{"compound": "InGaO3", "space_group": "Cm", "system": "+3% axial strain in the [010] direction", "method": "PET-OMAD-S (machine-learned potential)", "energy difference ΔE with respect to the unstrained lattice [meV per atom]": 6.630, "tension-positive uniaxial stress [GPa]": 5.765}
{"compound": "CoAg3", "space_group": "Pmm2", "method": "EAM (force field)", "G_Hill [GPa]": 39.96, "aggregate Young's modulus Y (VRH) [GPa]": 107.6, "Poisson's ratio νH in the Hill approximation": 0.346, "polycrystalline longitudinal sound velocity [km/s]": 4.104, "polycrystalline transverse sound velocity [km/s]": 1.989, "Debye temperature (elastic) [K]": 265.6}